[HSEsol] orthorhombic calcium titanate (No. 62), (001) face, thickness t = 10.7 Å: electron affinity = 3.0 eV
[DFT (r2SCAN)] Pb4SnS2Se3 (R-3m), (11-20) surface, 6.4 Å film: electron affinity = 3.9 eV
[HSE12] Ca2PF (No. 59), (010) face, thickness t = 10.6 Å: electron affinity = 1.9 eV
[hybrid DFT (HSE06)] Cs2GeBr6 (No. 225), (110) face, thickness t = 11.3 Å: electron affinity = 4.9 eV
[HISS] AsSe2, neutral Se vacancy (V_Se) (next to 1 As) in a sheet, 30-site supercell (remark: doubtful): electron affinity = 3.7 eV
[DFT (r2SCAN)] Pb5CdSe6 (No. 12), (010) face, thickness t = 12.8 Å: electron affinity = 3.5 eV
[DFT (PBEsol)] CaLaAsSe (No. 160), (11-20) face, thickness t = 10.7 Å: electron affinity = 3.2 eV
[HISS+SOC] Zr2Pt2AlBi (No. 122), (110) face, thickness t = 4.5 Å: electron affinity = 3.8 eV